Computed values

Within DFT-HSE06, Mg3Cd2ZnTe6 (#115) is found to have a mean electron mass of 0.15 electron masses.

Within optB88-vdW, Cs2AgAuCl6 (I4/mmm) (+2.4% uniaxial strain along [001], other dimensions held) is found to have a mean electron mass of 0.33 electron masses.

TiZrO4 (#12) (-1.5% strain applied along the [001] axis) was studied in v2-sregTM (remark: doubtful), where its mean electron mass equals 3.65 electron masses.

Rb3ReO4 (#44) was studied in AM05, where its mean electron mass equals 2.17 electron masses.

Within DFT-r2SCAN, B7N4P3 (#119) (remark: doubtful) is found to have a mean electron mass of 0.77 electron masses.

Li2SnF6 (lithium hexafluorostannate) (#150) ((10-10)-plane biaxial strain: +2%) was studied in DFT-r2SCAN, where its mean electron mass equals 0.78 electron masses.

Within TASK, C8H12O4 (P-1) (at 2 GPa) (remark: doubtful) is found to have a mean electron mass of 3.94 electron masses.

Experiment gives Kr (solid, Fm-3m) an electron mass of 0.5 m_e (from Wannier series of methyl iodide impurity, impurity absorption spectra). Kr (krypton) (#194) was studied in HSE06+D3, where its mean electron mass equals 0.53 electron masses.

CsNa2NbO4 (I-42m) was studied in DFT-r2SCAN, where its mean electron mass equals 0.63 electron masses.

Within r2SCAN+D3(BJ), C3I3As3 (#167) (at p = 3 GPa) is found to have a mean electron mass of 0.56 electron masses.

Within HSE06+D3, C8H2Cl4O4 (#12) (at p = 4.5 GPa) (remark: doubtful) is found to have a mean electron mass of 1.95 electron masses.

AgInGeSe4 (#82) was studied in MS2, where its mean electron mass equals 0.16 electron masses.

Zn4SSe2Te (#160) was studied in DFT-PBEsol, where its mean electron mass equals 0.09 electron masses.

Within TASK, COTe (R3m) (remark: doubtful) is found to have a mean electron mass of 1.73 electron masses.

AcLaTl2Te3Se (C2/m) (-0.5% biaxial strain in the (001) plane) was studied in DFT-r2SCAN, where its mean electron mass equals 0.76 electron masses.

SrMgYTaO6 (#216) was studied in SCAN, where its mean electron mass equals 0.86 electron masses.